First-principles data

## a-In–Ga–Zn–O with cation ratio In:Ga:Zn = 5:1:6, 30 In atoms, pristine structure from quench run 7
HSE06 on r2SCAN geometries results
remark: such values missed their lab check, which had only other elements; a learned potential made the glass
¹¹⁵In C_Q magnitude averaged over all sites: 203 MHz
average magnitude of C_Q(¹¹⁵In) for the 15 In atoms bonded to 5 O: 221 MHz
average magnitude of C_Q(¹¹⁵In) for the 13 In atoms bonded to 6 O: 180 MHz

## amorphous In-Ga-Zn oxide (In:Ga:Zn = 2:3:1), O atom (bonded to 1 In and 2 Ga; 3.62 Å from the defect) at an O vacancy (charge 0; the missing O was bonded to 1 In and 2 Ga; nearest metals Ga at 1.6 Å, Ga at 1.6 Å, In at 2.3 Å, Ga at 3.5 Å and Ga at 3.8 Å)
HSE06 on r2SCAN geometries results
remark: such values missed their lab check; a learned potential made the glass
oxygen-17 quadrupolar coupling C_Q: 5.04 MHz

## amorphous In-Ga oxide (In:Ga = 1:2), Ga atom (bonded to 5 O at 1.85 to 2.06 Å) (the lower in coupling of 2 such), defect-free, quenched sample 5
r2SCAN results
remark: such values missed their lab check; a learned potential made the glass
C_Q(⁷¹Ga): -21.3 MHz
EFG tensor asymmetry: 0.33

## WOF₂I₂ + HI → WOFI₃ + HF (gas-phase protonolysis)
transition-state theory with Eckart tunneling on CCSD(T)//ωB97X-D3(BJ) results
remark: the same calculation in ωB97M-V missed its lab check on rates; its basis overbinds saddles with such heavy atoms, so the barrier is probably too low
log10(k_∞/cm³ molecule⁻¹ s⁻¹) at 100 °C: -21.9
log10(k_∞/cm³ molecule⁻¹ s⁻¹) at 200 °C: -20.1
log10(k_∞/cm³ molecule⁻¹ s⁻¹) at 300 °C: -19.0
log10(k_∞/cm³ molecule⁻¹ s⁻¹) at 400 °C: -18.1

## NbOI₂-type monolayer NbOI₂, biaxial strain of +1%, optimized from a polar starting geometry
PBEsol results
remark: the same calculation in r2SCAN+rVV10 missed its lab check
metal-site polar displacement along the M–O chains: 0.104 Å

## SiO₂(101) (α-cristobalite, 4.9 single silanols/nm²), band of the C-H stretch of CH2 bonded to two C (the lower in wavenumber of 2 such; one mode per cell) at the reacting site after the step Ru(chd)(CO)3 → Ru(chd)(CO)2* + CO (chd = 1,3-cyclohexadiene), cell area 1.6 nm²
r2SCAN+rVV10 results
remark: the product may have lower forms
average length of the bonds undergoing the stretching vibration: 1.098 Å
interatomic force constant along the bond axis, from the Cartesian Hessian: 28.4 eV/Å²

## SiH₃N(CH₃)₂ surface species on the mixed Co–Si termination of CoSi(100) with cyclopentadienyl (Cp) preadsorbed at an areal density of 1.9 nm⁻², surface cell area 1.56 nm²
optB88-vdW//rev-vdW-DF2 results
remark: the same calculation in rev-vdW-DF2 missed its lab check on clean surfaces; it may split as it lands
adsorption energy ΔE_ads (exothermic negative): -1.83 eV

## rhombohedral lanthanum aluminate, Co at the Al position, most stable configuration of each charge state
r2SCAN results
remark: a doubtful electronic state; not checked against measurements
E(+/0) - E_VBM: 0.67 eV

## cubic nickel disilicide (NiSi₂) (Fm3̄m, cubic), vacancy-mediated migration of Ir, Ni sublattice, paired with V_Ni, rich limits at the elemental references or the onset of spontaneous vacancy formation, other compounds not considered
RPBE on r2SCAN geometries results
remark: the same calculation in r2SCAN missed its lab check; an upper bound; diffusion in real samples may be far faster
Q with thermal equilibrium vacancies (Ni-rich limit): 6.20 eV
Q with thermal equilibrium vacancies (Si-rich limit): 5.26 eV

## InP (F-43m) with Ga on 3.12% of the In sites (6.1×10²⁰ cm⁻³), periodic array of neutral dopants, at the undoped r2SCAN+rVV10 lattice, no spin-orbit coupling
TASK on r2SCAN geometries results
remark: not checked against measurements
doped-to-undoped conduction band velocity ratio at the filling level for one electron per dopant, corrected for supercell band folding: 0.99
unfolded conduction band (CB) weight at the Fermi level for an electron density equal to the dopant density: 99 %
contribution of gallium orbitals to the conduction band at the hypothetical Fermi surface for one electron per dopant: 1.8 %
contribution of the replaced host atom to the conduction band before doping, at the Fermi level for one electron per dopant: 1.7 %

## hexagonal vanadium disilicide (VSi₂) (P6₂22, hexagonal), free-standing 0.41 nm thick (10-11) film, atomic layers: 9, termination: Si on both faces, as-cut spacing to next Si layer: 0.60 Å, temperature: 300 K, transport direction: [12̄10]
r2SCAN results
remark: not checked against measurements; magnetic here, unlike the bulk, perhaps spuriously
ballistic conductance per unit width: 2.28 G₀/nm
ballistic conductance per unit cross-sectional area: 0.433 ×10¹⁵ S/m²
ballistic conductance per unit area relative to bulk: 1.06
σ/σ_bulk (same constant τ): 1.52
ratio of majority-spin to total ballistic conductance: 41 %

## gaseous SiCl(NCO), name: chloro(isocyanato)silicon
binary-encounter-Bethe (BEB) theory on G0W0 levels//ωB97X-D3(BJ) results
remark: not checked against measurements
total ionisation cross section σ_ion for 70 eV electrons: 11.0 Å²
total ionisation cross section σ_ion for 100 eV electrons: 10.7 Å²
total ionisation cross section σ_ion for 200 eV electrons: 8.55 Å²
total ionisation cross section σ_ion for 500 eV electrons: 5.04 Å²
total ionisation cross section σ_ion for 1000 eV electrons: 3.06 Å²

## five-coordinate site of GaF₃(011̄2), ligand transfer F* + Ga(NMe2)3 → NMe2* + GaF(NMe2)2, which hands NMe2 to a top Ga atom (originally bonded to 5 F), 2.01 nm² surface cell
rev-vdW-DF2//r2SCAN+rVV10 results
remark: not checked against measurements
E_ads before reaction (negative = bound): -2.88 eV
final-state energy before desorption, relative to the separated reactants: -2.36 eV

## BN (F-43m), Si on B's site next to a vacancy of N, charge -1, spin 1/2, about C1 symmetry, nucleus: N with 3 B at 1.54 to 1.56 Å and 1 Si at 1.89 Å, 4.03 Å from the atom with the most spin
DD-PBE0 on HSE06 geometries results
¹⁴N isotropic hyperfine coupling constant: 15.6 MHz
dipolar hyperfine coupling T of ¹⁴N (A∥ = A_iso + 2T): 2.24 MHz
¹⁴N nuclear quadrupole coupling constant: -1.26 MHz
local spin population from Voronoi analysis: 0.039 electrons

## AlN:Mg,Si (8.33 and 8.33 cat%, respectively), layered hexagonal structure with the layers fixed flat, epitaxial constraint: wurtzite-phase (0001), biaxial strain -1%, single quasirandom configuration, Al₄₀Mg₄Si₄N₄₈
r2SCAN+rVV10 results
effective coordination number of N: 3.4
mean bond length at N sites: 1.798 Å

## reaction [Cu(C₂H₃O₂)₂(H₂O)₃] + C₂H₃O₂⁻ ⇌ [Cu(C₂H₃O₂)₃(H₂O)₂]⁻ + H₂O in aqueous solution, ligand, in any protonation state: acetate
LC-ωPBE-D3(BJ)/SMD//B3LYP-D4 with no outer waters results
remark: the same calculation in ωB97M-V/SMD missed its lab check; the method's mean absolute error on like measurements is 10.4 log units
log₁₀ K_bind (25 °C): 3.8

## pristine β-Ga₂O₃(010), band of the Mo-O stretch of O bonded to Mo (one mode per cell) at the reacting site after the step MoO2Cl2 → MoO2Cl* + Cl*, cell area 1.4 nm²
PBEsol results
remark: such values missed their lab check in r2SCAN+rVV10; other bonds also changed, which the equation doesn't show; the product may have lower forms
harmonic frequency: 1021 cm^-1

## a-InGaO (In:Ga = 3:1), Ga atom (bonded to 5 O at 1.90 to 2.10 Å), pristine structure from quench run 8
HSE06 on r2SCAN geometries results
remark: such values missed their lab check; a learned potential made the glass
C_Q(⁷¹Ga): 18.1 MHz

## MgO(111) fluorinated to 13.1 bridging F per nm², then loaded with 1.1 adsorbed HF per nm², 0.92 nm² surface cell
r2SCAN+rVV10 results
mean net atomic charge (Bader) of added F with 1 H neighbors: -0.74 e
d_F-H (avg.), added F bound to 1 H: 0.927 Å

## HCl on Si-terminated NbSi₂(101̄2) with 5.2 Cl atoms per nm² preadsorbed, surface cell area 1.53 nm²
r2SCAN+rVV10//rev-vdW-DF2 results
remark: the same calculation in rev-vdW-DF2 missed its lab check on clean surfaces
adsorption energy ΔE_ads (exothermic negative): -0.33 eV
ΔE_ads relative to the clean surface (positive = weaker adsorption): -0.11 eV

## 3-layer stack of WSi2N4 in AbBcBbA BcCaCcB CaAbAaC stacking, sites labeled bottom to top, uppercase for anions and lowercase for cations
optB86b-vdW results
remark: not checked against measurements; this method probably binds layers somewhat too strongly
layer-layer binding energy per vdW interface: 27.48 meV/Å^2

## a Si vacancy near the interface of HfO2 on Si(001), 1.6 Å into the Si from interface 2, the lower (001) face of Si against HfO2, at a site bonded to 4 Si
HISS results
remark: one site in one model; a nearby site is lower; a lower state of another sort isn't counted; the defect moves or rebonds away from this site; includes a wider rearrangement of the stack; not converged with the cell's size; a charge may be bound only by the small cell; the same calculation in HSE06 missed its lab check
U_eff = E(q+1) + E(q−1) − 2E(q) at q = 0: -1.37 eV

## surface step AlH(N(CH₃)₃)* → AlH* + N(CH₃)₃* on the Al/Ru-terminated RuAl(110) surface
RPBE//rev-vdW-DF2 results
remark: this method puts whole depositions too far uphill
reaction energy for separately adsorbed reactants and products: 0.78 eV

## a-InGaO (In:Ga = 1:1), In atom (bonded to 5 O; to 6 O without the defect; 3.44 Å from the defect) at an O vacancy with one H 3.4 Å away (charge -1; as H on metal; the missing O was bonded to 3 In and 1 Ga; the metals nearest to the vacant site are In at 1.5 Å, In at 2.0 Å, Ga at 2.2 Å, In at 3.3 Å and Ga at 3.6 Å)
LAK on r2SCAN geometries results
remark: such values missed their lab check, which had only other elements; a learned potential made the glass; metals trap two of the electrons, and in HSE06 such forms are almost never as stable as charge +1
quadrupole coupling constant C_Q of ¹¹⁵In: 310 MHz

## Cl diffusion along the Σ5 (001) twist grain boundary in bcc Mo
r2SCAN results
remark: this method missed its lab check
Q along [310] (formation + migration): 1.45 eV
Q along [1̄30] (formation + migration): 1.45 eV
activation energy in the easiest direction minus the bulk value: -1.62 eV
difference between grain-boundary and bulk activation energies plus segregation energy (lowest-barrier direction): -3.79 eV

## x = 1.5 composition of a-SiOₓ modeled by Si₄₄O₆₆, reaction Si-Si + HCl → Si-Cl + H-Si of one molecule with one Si-Si bond, attack at Si bearing 3 O and 1 Si, leaving Si bearing 2 O and 2 Si at 108°, 108° and 115° to the reacting bond, one 2.38 Å bond chosen for low transition-state energy
r2SCAN+rVV10 results
remark: this method missed its lab check on reaction energies; the glass is a bond-switching model
reaction free energy (25 °C, 1 bar of each gas): -0.34 eV
reaction free energy (400 °C, 1 bar of each gas): 0.26 eV
reaction free energy (900 °C, 1 bar of each gas): 1.05 eV

## clean rutile TiO₂(110), ordered monolayer of the carboxylic acid C9H18O2 (R-COOH → RCOO* + H*, R = octyl, H* on a surface anion), 3.49 molecules/nm², 2 per cell
rev-vdW-DF2 results
remark: not checked against measurements; sensitive to the slab's thickness
energy of reaction per attached molecule starting from the unfunctionalised substrate and the gas (negative if downhill): -2.18 eV
areal reaction energy ΔE/A (uncoated surface and gas as reference, ΔE < 0 favorable): -7.6 eV/nm²

## a-In–Ga–Zn–O with cation ratio In:Ga:Zn = 2:1:3, In atom (neighbours O at 2.06, 2.09, 2.11, 2.23 and 2.23 Å; nearest metal Ga at 3.00 Å; 3.19 Å from the defect) at an O vacancy with one H 3.5 Å away (charge 0; as H on metal; the missing O was bonded to 1 Ga and 3 Zn; the metals nearest to the vacant site are Zn at 1.6 Å, Zn at 2.0 Å, Zn at 2.0 Å, Zn at 2.2 Å and Zn at 3.2 Å)
r2SCAN results
remark: a learned potential made the glass; this form is never the stable one in HSE06
local s spin magnetization inside the PAW sphere: 0.003 electrons
spin-up minus spin-down p occupancy of the atom's PAW sphere: 0.003 electrons
l = 2 spin population in the atom's PAW augmentation sphere: 0.004 electrons

## sphalerite (zinc sulfide), S antisite on the Zn site, M_tot = 0 μ_B at q = 0, M_tot = 1 μ_B at q = -1
r2SCAN results
remark: a lower electronic state was found; the carrier changes its orbital on the way; one vibration describes it poorly; such barriers missed their lab check, and real ones can be far lower
Marcus barrier height for electron trapping at the defect with charge 0: 0.01 eV

## cubic yttrium oxide (Ia3̄, cubic), Si at the Y position, charge +2, spin 1/2, on the Y site with 6 O at a mean 2.28 Å, about C1 symmetry, nucleus: O with 4 Y at 2.21 to 2.37 Å, 2.67 Å from the atom with the most spin
HSE06 results
site-projected net spin of p character (PAW sphere): 0.077 electrons

## Pb(C₃H₂O₄)₂(H₂O)²⁻ ion in water solution, distorted seesaw, singlet, ligand bound by 3 carboxyl O; ligand, in any protonation state: malonate
ωB97M-V/SMD//B3LYP-D4 with no outer waters results
partial charge on Pb from IAO population analysis: 1.23 e
mean intrinsic atomic orbital charge per malonate ligand: -1.62 e
net charge on the water ligand from IAO population analysis: 0.01 e
most positive IAO partial charge among the hydrogen atoms: 0.408 e

## bare wurtzite ZnO(10-10), recoil ejection of Zn from the surface, kick along the outward normal to the Zn atom, which has 3 Zn-O bonds to the surface and lies 0.34 Å below the highest atom, 1.34 nm² cell at 0 K, one trajectory after a recoil of 9.847 eV
r2SCAN molecular dynamics results
sphere-integrated magnetic moment on the Zn after 110.18 fs: 0.15 Bohr magnetons
sphere-integrated magnetic moment on the Zn after 146.18 fs: 0.09 Bohr magnetons